Calculated properties

r²SCAN run on MoSi₂ (moly disilicide) (space group I4/mmm), vacancy-assisted osmium migration, substituting for Mo, as a complex with a vacant Mo site finished: osmium Bader net charge in the minimum-energy state = -1.21 e, magnetic moment of Os in the lowest-energy state = 0 μ_B, relaxation volume in the lowest-energy state = -5.2 Å^3, closest Os-Si contact in the lowest-energy structure = 2.60 Å, closest Os-Mo contact in the lowest-energy structure = 3.17 Å